First-principles data

compound & space group & method & magnetization M [μ_B/atom] \\
\hline
Mg2Zn11 & Pm-3 & PBEsol & 0.0 \\
Sc & Fm$\bar{3}$m, no. 225 & PBE & 0.0 \\
Re$_{4}$AgLi$_{3}$O$_{8}$F$_{16}$ & P1, no. 1 & r²SCAN+rVV10 & 0.0 \\
CdPd$_{2}$Y$_{2}$ & P4/mbm, no. 127 & r2SCAN & 0.0 \\
Be$_{2}$BaN$_{2}$ & I4/mcm, no. 140 & r²SCAN+rVV10 & 0.0 \\
Ru$_{3}$LaSi$_{2}$ & P6/mmm, no. 191 & PBE & 0.0 \\
PdRaP & P2$_{1}$/c, no. 14 & PBEsol & 0.0 \\
Ga$_{2}$Ru$_{2}$LaB & P4/mmm, no. 123 & r²SCAN+rVV10 & 0.0 \\